Calculated properties

Formula, Space group, System, Theory, Result
AlMn8Ti6Hf (100), "Pm-3m, cubic", -, r2SCAN, surface energy 1.67 J/m²
AlGa4Co (112), "I4/mcm, tetragonal", nonmagnetic calculation, r2SCAN, surface energy 1.08 J/m²
Ga3MoZr, "C2/c, monoclinic", -, PBEsol, net moment 0.00 μB per atom
Na2CrMoO4, P2/m, -, r2SCAN+U, energy of formation -2.12 eV per atom
VTiO3, "Pnma, orthorhombic", -, r2SCAN+U, largest atomic moment 1.69 μB; magnetisation 0.70 T; size of the spin polarisation at Fermi level 100 %; lead of parallel spins over the best other order 9 meV per magnetic atom
SiB4CO6, "F-43m, cubic", -, HSE06, calculated least direct gap 5.63 eV
ZnGa2S4, P-1, -, r2SCAN, shear modulus 27 GPa; Young's modulus 68 GPa
Mo2V2TaC3, "I4/mmm, tetragonal", -, PBEsol, shear modulus 143.8 GPa; Young's modulus 370 GPa
Al2RuSi, "P6_3/mmc, hexagonal", -, r2SCAN, energy of formation -0.51 eV per atom
santarosaite (copper metaborate), -, -, r2SCAN+U+rVV10, shear modulus 115 GPa; Young's modulus 288 GPa
AlZnIrHf, "F-43m, cubic", -, r2SCAN, density 12.30 g/cm³; cohesive energy 5.37 eV/atom
WPtSe3, "P3, trigonal", -, r2SCAN+rVV10, energy of formation -0.42 eV per atom
Cr4FeLiS8, "P-1, triclinic", -, r2SCAN, net moment 0.50 μB per atom
Th2MnN3, "Immm, orthorhombic", "double counting: following, bands: pbesol, kelvin: 600", PBEsol+DMFT at 600 K, "magnetic ions' share of the states at the poorer edge of the gap by DMFT, taken as 0 if there is no gap or a wide band sets it 0.00 %"
Hf3SbAs2, "P6_3/mmc, hexagonal", -, r2SCAN, bulk modulus 125 GPa
magnesium indium telluride, "I-4, tetragonal", -, r2SCAN+rVV10, energy of formation -0.61 eV per atom